Within rev-vdW-DF2//r2SCAN+rVV10, AlN(10-10), with one OH on each top Al and one H on each top N, after replacing 6.5 OH per nm² by F (0.93 nm² cell) (remark: the starting surface has a lower form) is found to have an E_vac(modified) − E_vac(unmodified), each relative to the potential deep in the slab of 1.55 eV.
Within HSE06//r2SCAN+rVV10, a GaN(10-10) slab with 3.0 HF per nm² adsorbed on its originally bare surface (0.99 nm² cell) is found to have an E_vac(modified) − E_vac(unmodified), each relative to the potential deep in the slab of 1.28 eV.
hydroxylated wurtzite ZnO(0001) with 5.6 bridging OH per nm², after adsorbing 1.8 HF per nm² (1.08 nm² cell) was studied in RPBE//r2SCAN+rVV10 (remark: a rebuilt layer, which a real surface needn't reach; the polar slab has an unscreened field), where its E_vac(modified) − E_vac(unmodified), each relative to the potential deep in the slab equals 1.14 eV.
a rearranged configuration of a-SiO2 with surface OH after HCl adsorption at 5.5 molecules/nm² (1.45 nm² cell) was studied in rev-vdW-DF2//r2SCAN+rVV10 (remark: a rebuilt layer, which a real surface needn't reach; one patch of a glass that a learned potential made), where its E_vac(modified) − E_vac(unmodified), each relative to the potential deep in the slab equals 1.01 eV.
Within HSE06//r2SCAN+rVV10, a restructured amorphous Si3N4 surface bearing NH2 and NH following uptake of 6.9 HCl per nm² (1.16 nm² cell) (remark: a rebuilt layer, which a real surface needn't reach; one patch of a glass that a learned potential made) is found to have an E_vac(modified) − E_vac(unmodified), each relative to the potential deep in the slab of 0.79 eV.
Within r2SCAN+rVV10, mixed H/F-terminated Si(110), made from the one-H-per-top-Si-atom surface by replacing 4.8 H per nm² with F (1.25 nm² cell) (remark: this method missed its lab check on level shifts) is found to have an E_vac(modified) − E_vac(unmodified), each relative to the potential deep in the slab of 0.84 eV.
Within rev-vdW-DF2//r2SCAN+rVV10, initially clean rutile TiO2(110) with 3.5 O atoms per nm² each replaced by 2 Cl atoms (1.15 nm² cell) (remark: sensitive to the slab's thickness) is found to have an E_vac(modified) − E_vac(unmodified), each relative to the potential deep in the slab of 0.96 eV.
Within r2SCAN+rVV10, the (111) surface of cubic bixbyite In2O3, initially clean, after substitution of 2 Cl for each of 5.1 O atoms per nm² (1.78 nm² cell) (remark: a rebuilt layer, which a real surface needn't reach) is found to have an E_vac(modified) − E_vac(unmodified), each relative to the potential deep in the slab of 1.72 eV.
a rearranged form of amorphous Al2O3 with OH, after replacing 3.6 OH per nm² by Cl (1.11 nm² cell) was studied in HSE06//r2SCAN+rVV10 (remark: a rebuilt layer, which a real surface needn't reach; one patch of a glass that a learned potential made), where its E_vac(modified) − E_vac(unmodified), each relative to the potential deep in the slab equals 2.38 eV.
Within rev-vdW-DF2//r2SCAN+rVV10, OH-terminated β-Ga2O3(010) (5.8 terminal and 5.8 bridging groups per nm²) after exchange of 8.7 OH groups per nm² for chlorine (1.37 nm² cell) (remark: a rebuilt layer, which a real surface needn't reach) is found to have an E_vac(modified) − E_vac(unmodified), each relative to the potential deep in the slab of 1.58 eV.
Within RPBE//r2SCAN+rVV10, an a-HfO2 surface after ligand exchange of 1.7 OH/nm² by Br, starting from 6.7 OH/nm² (1.20 nm² cell) (remark: a rebuilt layer, which a real surface needn't reach; one patch of a glass that a learned potential made) is found to have an E_vac(modified) − E_vac(unmodified), each relative to the potential deep in the slab of 0.99 eV.
hydroxylated rutile SnO2(110), with 4.7 terminal OH and 4.7 bridging OH per nm², after adsorbing 6.2 HCl per nm² (1.29 nm² cell) was studied in rev-vdW-DF2//r2SCAN+rVV10 (remark: sensitive to the slab's thickness), where its E_vac(modified) − E_vac(unmodified), each relative to the potential deep in the slab equals 1.06 eV.
restructured amorphous InGaZnO4 bearing OH groups, of which 0.9 per nm² have been replaced with bromine (1.16 nm² cell) was studied in HSE06//r2SCAN+rVV10 (remark: one patch of a glass that a learned potential made), where its E_vac(modified) − E_vac(unmodified), each relative to the potential deep in the slab equals 0.52 eV.
Within rev-vdW-DF2//r2SCAN+rVV10, Si0.5Ge0.5(100)-(2×1), initially with one H on each dimer atom, in which 3.3 H per nm² have been swapped for F (1.23 nm² cell) (remark: one random arrangement of the alloy; r2SCAN+rVV10 missed its lab check on level shifts) is found to have an E_vac(modified) − E_vac(unmodified), each relative to the potential deep in the slab of 0.67 eV.
initially bare m-ZrO2(-111) after adsorption of 1.5 HBr/nm² (1.33 nm² cell) was studied in HSE06//r2SCAN+rVV10, where its E_vac(modified) − E_vac(unmodified), each relative to the potential deep in the slab equals 0.31 eV.
a MgO(100) slab with 2.8 HCl per nm² adsorbed on its originally bare surface (1.41 nm² cell) was studied in RPBE//r2SCAN+rVV10 (remark: a rebuilt layer, which a real surface needn't reach), where its E_vac(modified) − E_vac(unmodified), each relative to the potential deep in the slab equals 1.62 eV.